{"formula": "Ta2V3", "sg": "Fmmm, #69", "case": "under 12 GPa", "xc": "HSE12s", "lowest optical phonon frequency at Γ (imaginary shown as negative) [cm-1]": 43.12}
{"formula": "Nb2Al", "sg": "I4/mmm", "xc": "PBEsol+DMFT", "largest paramagnetic-state d-shell local moment at long times [μ_B]": 0.155, "maximum instantaneous local moment of a d shell [μ_B]": 1.749, "effective mass enhancement": 1.121}